* HZO [Pc, monoclinic], La_Zr-V_O complex, O site, 1 Hf + 2 Zr neighbours at a mean 2.11 Å, net moment 1 μB at charge +2 and 0 μB at charge +1: r2SCAN (remark: one charge would lose its carrier to a band; from an extrapolated curve; such values missed their lab check) E_rel (q = +2, from the q = +1 geometry) 0.89 eV, electron–phonon coupling strength (Huang–Rhys factor) in charge state +2, from the geometry of charge state +1 29
* wurtzite aluminum nitride, Re_Al, net spin moment: 1 μB for charge +1, 0 μB for charge 0: DD-r2SCAN (remark: such values missed their lab check) E_rel (q = +1, from the q = 0 geometry) 0.76 eV, electron–phonon coupling strength (Huang–Rhys factor) in charge state +1, from the geometry of charge state 0 18, energy of the effective phonon mode at charge +1, 1D configuration coordinate for the +1/0 transition 35 meV, E_rel (q = 0, from the q = +1 geometry) 0.74 eV, electron–phonon coupling strength (Huang–Rhys factor) in charge state 0, from the geometry of charge state +1 17, energy of the effective phonon mode at charge 0, 1D configuration coordinate for the +1/0 transition 35 meV
* monoclinic hafnia [P2_1/c, monoclinic], In_Hf-Nb_Hf complex, M_tot = 1 μ_B at q = -1, M_tot = 2 μ_B at q = -2, metastable state at q = -1: DD-r2SCAN (remark: the pair isn't bound at some charges; such values missed their lab check) E_rel (q = -1, from the q = -2 geometry) 0.96 eV, electron–phonon coupling strength (Huang–Rhys factor) in charge state -1, from the geometry of charge state -2 16, energy of the effective phonon mode at charge -1, 1D configuration coordinate for the -1/-2 transition 53 meV, E_rel (q = -2, from the q = -1 geometry) 0.94 eV, electron–phonon coupling strength (Huang–Rhys factor) in charge state -2, from the geometry of charge state -1 16, energy of the effective phonon mode at charge -2, 1D configuration coordinate for the -1/-2 transition 51 meV
* silicon-I, C_Si-S_Si complex, net spin moment: 1 μB for charge +1, 0 μB for charge 0: r2SCAN (remark: such values missed their lab check) E_rel (q = +1, from the q = 0 geometry) 0.08 eV, electron–phonon coupling strength (Huang–Rhys factor) in charge state +1, from the geometry of charge state 0 2.2, energy of the effective phonon mode at charge +1, 1D configuration coordinate for the +1/0 transition 35 meV, E_rel (q = 0, from the q = +1 geometry) 0.08 eV, electron–phonon coupling strength (Huang–Rhys factor) in charge state 0, from the geometry of charge state +1 2.2, energy of the effective phonon mode at charge 0, 1D configuration coordinate for the +1/0 transition 37 meV
* cubic diamond (carbon), W_C, net spin moment: 2 μB for charge 0, 1 μB for charge -1: HSE06 (remark: such values missed their lab check) E_rel (q = 0, from the q = -1 geometry) 0.03 eV, electron–phonon coupling strength (Huang–Rhys factor) in charge state 0, from the geometry of charge state -1 0.35, energy of the effective phonon mode at charge 0, 1D configuration coordinate for the 0/-1 transition 82 meV, E_rel (q = -1, from the q = 0 geometry) 0.03 eV, electron–phonon coupling strength (Huang–Rhys factor) in charge state -1, from the geometry of charge state 0 0.35, energy of the effective phonon mode at charge -1, 1D configuration coordinate for the 0/-1 transition 82 meV
* zinc-blende GaP [F-43m], vacancy of Ga, net spin 3 μB at charge 0 and 2 μB at charge -1: HSE06 (remark: the spin is unsure; such values missed their lab check) E_rel (q = 0, from the q = -1 geometry) 0.23 eV, electron–phonon coupling strength (Huang–Rhys factor) in charge state 0, from the geometry of charge state -1 15, energy of the effective phonon mode at charge 0, 1D configuration coordinate for the 0/-1 transition 14 meV, E_rel (q = -1, from the q = 0 geometry) 0.29 eV, electron–phonon coupling strength (Huang–Rhys factor) in charge state -1, from the geometry of charge state 0 17, energy of the effective phonon mode at charge -1, 1D configuration coordinate for the 0/-1 transition 16 meV
* alpha-beryllia, V_O, net spin moment: 1 μB for charge +1, 0 μB for charge 0: HSE06 (remark: such values missed their lab check) E_rel (q = +1, from the q = 0 geometry) 1.89 eV, electron–phonon coupling strength (Huang–Rhys factor) in charge state +1, from the geometry of charge state 0 23, energy of the effective phonon mode at charge +1, 1D configuration coordinate for the +1/0 transition 74 meV, E_rel (q = 0, from the q = +1 geometry) 1.84 eV, electron–phonon coupling strength (Huang–Rhys factor) in charge state 0, from the geometry of charge state +1 21, energy of the effective phonon mode at charge 0, 1D configuration coordinate for the +1/0 transition 81 meV
* IGZO [P2/m, monoclinic], N_O-Sn_In complex, ordered cation arrangement, In site coordinated by 6 O (mean bond 2.19 Å), O site coordinated by 1 Ga + 3 In (mean bond 2.15 Å), magnetization 1 μB in the +3 charge state and 2 μB in the +2 charge state, metastable geometry in the +2 charge state: r2SCAN (remark: it has rearranged away from the named sites; one charge is never the lowest (negative U); the pair isn't bound at some charges; from an extrapolated curve; such values missed their lab check) E_rel (q = +2, from the q = +3 geometry) 1.00 eV
* tetragonal STO, Hg_Ti, M_tot = 1 μ_B at q = +1, M_tot = 0 μ_B at q = 0, metastable state at q = +1: HSE06 (remark: one charge is never the lowest (negative U); depends on the cell's size; may include a distortion of the host itself; such values missed their lab check) E_rel (q = +1, from the q = 0 geometry) 0.97 eV, electron–phonon coupling strength (Huang–Rhys factor) in charge state +1, from the geometry of charge state 0 44, energy of the effective phonon mode at charge +1, 1D configuration coordinate for the +1/0 transition 16 meV, E_rel (q = 0, from the q = +1 geometry) 1.08 eV, electron–phonon coupling strength (Huang–Rhys factor) in charge state 0, from the geometry of charge state +1 44, energy of the effective phonon mode at charge 0, 1D configuration coordinate for the +1/0 transition 19 meV
* zinc-blende ZnS [F-43m, cubic], N_S, net spin moment: 0 μB for charge +1, 1 μB for charge 0: HSE06 (remark: it has rearranged away from the named sites; from an extrapolated curve; such values missed their lab check) E_rel (q = +1, from the q = 0 geometry) 0.97 eV
* h-boron nitride, B_N, net spin moment: 1 μB for charge +1, 0 μB for charge 0: DD-r2SCAN (remark: such values missed their lab check) E_rel (q = +1, from the q = 0 geometry) 0.71 eV, E_rel (q = 0, from the q = +1 geometry) 1.64 eV
* 4H-silicon carbide, C_i-C_i complex, net spin moment: 0 μB for charge +2, 1 μB for charge +1: DD-r2SCAN (remark: such values missed their lab check) E_rel (q = +2, from the q = +1 geometry) 0.48 eV, electron–phonon coupling strength (Huang–Rhys factor) in charge state +2, from the geometry of charge state +1 6.1, energy of the effective phonon mode at charge +2, 1D configuration coordinate for the +2/+1 transition 74 meV, E_rel (q = +1, from the q = +2 geometry) 0.61 eV, electron–phonon coupling strength (Huang–Rhys factor) in charge state +1, from the geometry of charge state +2 6.6, energy of the effective phonon mode at charge +1, 1D configuration coordinate for the +2/+1 transition 90 meV
* zinc-blende boron arsenide, Ru_B: DD-RSH-CAM (remark: unreliable, as a larger cell changes the relaxation energy greatly) relaxation energy for hole capture in charge state 0 0.32 eV
* alpha-quartz silicon dioxide [P3_221, trigonal], Ge_Si-V_O complex, net spin moment: 0 μB for charge 0, 1 μB for charge -1: r2SCAN (remark: the same atoms are lower as another defect; such values missed their lab check) E_rel (q = 0, from the q = -1 geometry) 1.91 eV, electron–phonon coupling strength (Huang–Rhys factor) in charge state 0, from the geometry of charge state -1 80, energy of the effective phonon mode at charge 0, 1D configuration coordinate for the 0/-1 transition 20 meV, energy of the effective phonon mode at charge -1, 1D configuration coordinate for the 0/-1 transition 22 meV, full width at half maximum of the emission band at 0 K for hole capture at charge -1 0.61 eV
* ZnTe [F-43m], Sn on Zn's site, net spin 0 μB at charge +2 and 1 μB at charge +1: r2SCAN (remark: such values missed their lab check) E_rel (q = +2, from the q = +1 geometry) 0.27 eV, electron–phonon coupling strength (Huang–Rhys factor) in charge state +2, from the geometry of charge state +1 18, energy of the effective phonon mode at charge +2, 1D configuration coordinate for the +2/+1 transition 15 meV, E_rel (q = +1, from the q = +2 geometry) 0.30 eV, electron–phonon coupling strength (Huang–Rhys factor) in charge state +1, from the geometry of charge state +2 20, energy of the effective phonon mode at charge +1, 1D configuration coordinate for the +2/+1 transition 15 meV
* zirconium orthosilicate [I4_1/amd, tetragonal], H_i, M_tot = 1 μ_B at q = 0, M_tot = 0 μ_B at q = -1, metastable state at q = 0: HISS (remark: one charge is never the lowest (negative U); such values missed their lab check) E_rel (q = 0, from the q = -1 geometry) 2.23 eV, E_rel (q = -1, from the q = 0 geometry) 2.77 eV
* monoclinic ZrO2 [P21/c], C on O's site, on the O site with 3 Zr neighbours at a mean 2.09 Å, net spin 1 μB at charge +5 and 0 μB at charge +4, in a metastable form at charge +5: HSE06 (remark: it has rearranged away from the named sites; one charge is never the lowest (negative U); such values missed their lab check) E_rel (q = +5, from the q = +4 geometry) 2.01 eV, E_rel (q = +4, from the q = +5 geometry) 1.75 eV
* rutile titania [P4_2/mnm, tetragonal], Co_Ti, net spin moment: 4 μB for charge -1, 3 μB for charge -2: r2SCAN (remark: the spin is unsure; a lower electronic state was found; depends on the cell's size; such values missed their lab check) E_rel (q = -1, from the q = -2 geometry) 0.60 eV, electron–phonon coupling strength (Huang–Rhys factor) in charge state -1, from the geometry of charge state -2 9.2, energy of the effective phonon mode at charge -1, 1D configuration coordinate for the -1/-2 transition 53 meV, E_rel (q = -2, from the q = -1 geometry) 0.58 eV, electron–phonon coupling strength (Huang–Rhys factor) in charge state -2, from the geometry of charge state -1 8.9, energy of the effective phonon mode at charge -2, 1D configuration coordinate for the -1/-2 transition 53 meV
* hexagonal La2O3 [P-3m1], Co on La's site, net spin 3 μB at charge -1 and 2 μB at charge -2, in a metastable form at charge -2: HISS (remark: it has rearranged away from the named sites; from an extrapolated curve; such values missed their lab check) E_rel (q = -2, from the q = -1 geometry) 1.53 eV
* beta-silicon nitride [P6_3/m, hexagonal], V_N-H_i complex, N sublattice position coordinated by 3 Si atoms, mean separation 1.74 Å, total spin magnetization 0 μB (charge state -2), 1 μB (charge state -3): HISS (remark: such values missed their lab check) E_rel (q = -2, from the q = -3 geometry) 1.21 eV, electron–phonon coupling strength (Huang–Rhys factor) in charge state -2, from the geometry of charge state -3 21, energy of the effective phonon mode at charge -2, 1D configuration coordinate for the -2/-3 transition 51 meV, E_rel (q = -3, from the q = -2 geometry) 1.05 eV, electron–phonon coupling strength (Huang–Rhys factor) in charge state -3, from the geometry of charge state -2 19, energy of the effective phonon mode at charge -3, 1D configuration coordinate for the -2/-3 transition 48 meV
* wurtzite zinc(II) oxide, Ag_Zn-V_O complex, net spin moment: 1 μB for charge +2, 0 μB for charge +1: HISS (remark: such values missed their lab check) E_rel (q = +2, from the q = +1 geometry) 0.94 eV, electron–phonon coupling strength (Huang–Rhys factor) in charge state +2, from the geometry of charge state +1 57, energy of the effective phonon mode at charge +2, 1D configuration coordinate for the +2/+1 transition 13 meV, E_rel (q = +1, from the q = +2 geometry) 1.09 eV, electron–phonon coupling strength (Huang–Rhys factor) in charge state +1, from the geometry of charge state +2 62, energy of the effective phonon mode at charge +1, 1D configuration coordinate for the +2/+1 transition 15 meV
* zinc-blende GaAs [F-43m], interstitial W, net spin 1 μB at charge +1 and 0 μB at charge 0: HSE06 (remark: such values missed their lab check) E_rel (q = +1, from the q = 0 geometry) 0.18 eV, electron–phonon coupling strength (Huang–Rhys factor) in charge state +1, from the geometry of charge state 0 15, energy of the effective phonon mode at charge +1, 1D configuration coordinate for the +1/0 transition 12 meV, E_rel (q = 0, from the q = +1 geometry) 0.17 eV, electron–phonon coupling strength (Huang–Rhys factor) in charge state 0, from the geometry of charge state +1 12, energy of the effective phonon mode at charge 0, 1D configuration coordinate for the +1/0 transition 13 meV
* alpha-aluminum oxide [R-3c, rhombohedral], Nb_Al, net spin moment: 1 μB for charge +1, 2 μB for charge 0: DD-r2SCAN (remark: such values missed their lab check) E_rel (q = +1, from the q = 0 geometry) 1.23 eV, electron–phonon coupling strength (Huang–Rhys factor) in charge state +1, from the geometry of charge state 0 15, energy of the effective phonon mode at charge +1, 1D configuration coordinate for the +1/0 transition 73 meV, E_rel (q = 0, from the q = +1 geometry) 1.27 eV, electron–phonon coupling strength (Huang–Rhys factor) in charge state 0, from the geometry of charge state +1 16, energy of the effective phonon mode at charge 0, 1D configuration coordinate for the +1/0 transition 71 meV
* rutile SnO2 [P42/mnm], S on O's site, net spin 1 μB at charge +5 and 0 μB at charge +4: HSE06 (remark: one charge is never the lowest (negative U); the same atoms are lower as another defect; it has rearranged away from the named sites; an unsure charge correction; such values missed their lab check) E_rel (q = +5, from the q = +4 geometry) 1.38 eV, electron–phonon coupling strength (Huang–Rhys factor) in charge state +5, from the geometry of charge state +4 67, energy of the effective phonon mode at charge +5, 1D configuration coordinate for the +5/+4 transition 17 meV, E_rel (q = +4, from the q = +5 geometry) 1.62 eV, electron–phonon coupling strength (Huang–Rhys factor) in charge state +4, from the geometry of charge state +5 74, energy of the effective phonon mode at charge +4, 1D configuration coordinate for the +5/+4 transition 19 meV